Calculated properties

Calculations on YNbN₂ (R-3m, rhombohedral) with DFT-PBEsol yield a lowest optical phonon at the zone centre (negative if imaginary) of 150.2 cm⁻¹. With DFT-PBEsol, we obtain for ZnNiP (I4/mmm, tetragonal) a lowest optical phonon at the zone centre (negative if imaginary) of 113.2 cm⁻¹, a resistivity from phonons at 300 K (in the basal plane) of 9.628 μΩ cm, a resistivity from phonons at 300 K (along c) of 28.70 μΩ cm, an electron-phonon coupling constant λ of 0.209 and an electrons' mean free path at 300 K of 13.43 nm. With MACE-MPA-0 (machine-learned potential), we obtain for Al3BN3Sb (P3m1) a lowest optical phonon at the zone centre (negative if imaginary) of 52.51 cm⁻¹. Calculations on InSn (P4/mmm) (-2% uniaxial strain along [100]) with DFT-PBEsol (remark: doubtful: the k-mesh, or the interpolation on it, may be too coarse) yield a lowest optical phonon at the zone centre (negative if imaginary) of 19.17 cm⁻¹.